Simulation summary

Compound; Space group; Case; Functional; Energy of substitution [eV]
monoclinic LaVO₄; -; W_V, 1 in every 4 substituted; r²SCAN; 2.54
Cu2HgSiS4; Pmn21; Re substituting for Hg, 1 in 4; r²SCAN; 3.03
A15 Nb₃Sn; Pm-3n, no. 223; Ni_Sn, 1 in every 8 substituted; r²SCAN; 1.33
cubic SrTiO3; Pm-3m; Zn substituting for Ti, 1 in 8; r²SCAN; 9.18